First-principles data

Within PBEsol+D3, a sheet of LaH2Cl (R-3m) (1 layer) is found to have an electron affinity of 3.82 eV. Within PBEsol, monoclinic K2TiBr4I2 (001) (C2/m) (6.2 Å thick layer) is found to have an electron affinity of 4.74 eV. trigonal Cs3Cl2Br (10-10) (P-3m1) (8.6 Å thick layer) was studied in PBEsol, where its electron affinity equals 1.63 eV. Within HSE12, a nanosheet of NbSn3S8 (remark: doubtful: the k-points may have missed a band edge, or a crossing of bands) is found to have an electron affinity of 5.75 eV. Within LDA, orthorhombic ordered K0.5Na0.5C (010) (Pnma) (8.2 Å thick layer) is found to have an electron affinity of 1.37 eV. Within PBEsol, a (11-20) film of CuIrS2 (about 14 Å thick (on the ordered crystal's own axes), with Rh for the outermost Ir) is found to have an electron affinity of 5.13 eV. Within r2SCAN, tetragonal Ba2AgSbO6 (100) (I4/m) (11.2 Å thick layer) is found to have an electron affinity of 5.41 eV. monoclinic KZrSe2F (010) (P2_1/m) (5.7 Å thick layer) was studied in r2SCAN, where its electron affinity equals 3.95 eV. Within r2SCAN, the (010) surface of Cd5STe4 (Cm) (9.0 Å film) is found to have an electron affinity of 3.79 eV. Within HISS, tetragonal KGaPo2 (101) (I4/mcm) (11.0 Å thick layer) is found to have an electron affinity of 3.34 eV. Within HSE06, the (100) surface of Al2BP3 (Imm2) (9.0 Å film) is found to have an electron affinity of 4.48 eV. Within r2SCAN, monoclinic Ca2PbSnO6 (010) (P2_1/c) (5.8 Å thick layer) is found to have an electron affinity of 4.27 eV. tetragonal MnSn4Te5 (110) (I4) (6.9 Å thick layer) was studied in r2SCAN (remark: not the ground state), where its electron affinity equals 3.52 eV. Experimentally, ZnSe (F-43m) has an electron affinity of 4.09 eV (approximate value). The (001) surface of ZnSe (P42/mnm) (12.0 Å film) was studied in PBEsol, where its electron affinity equals 3.88 eV. Within PBEsol, Se substituting for Te (site 2 of 6) in a sheet of Bi5SbS3Te6 (1/12 substitution) (remark: doubtful) is found to have an electron affinity of 4.48 eV. monoclinic In2S3 (100) (P2_1/m) (12.4 Å thick layer) was studied in r2SCAN, where its electron affinity equals 5.70 eV. Within HSEsol, orthorhombic Mg3SSe2 (100) (Immm) (5.7 Å thick layer) is found to have an electron affinity of 4.03 eV. Within rVV10, a nanosheet of monoclinic Pt3TeS5 (Cm) (2 monolayers) (remark: doubtful) is found to have an electron affinity of 4.48 eV. monoclinic RbTlS (110) (C2/m) (16.8 Å thick layer) was studied in r2SCAN, where its electron affinity equals 2.13 eV. Within TASK, monoclinic Sr2NbN3 (001) (C2/c) (18.7 Å thick layer) is found to have an electron affinity of 0.81 eV. Within PBEsol, rhombohedral KClF2 (11-20) (R-3m) (10.8 Å thick layer) is found to have an electron affinity of 3.17 eV. tetragonal Al2MoO6 (001) (P4_2/mnm) (8.6 Å thick layer) was studied in PBEsol, where its electron affinity equals 3.73 eV. tetragonal BaCuAs (110) (I4_1md) (6.2 Å thick layer) was studied in rev-vdW-DF2, where its electron affinity equals 2.83 eV. rhombohedral AcOH (10-10) (R-3m) (4.8 Å thick layer) was studied in HISS, where its electron affinity equals 1.87 eV.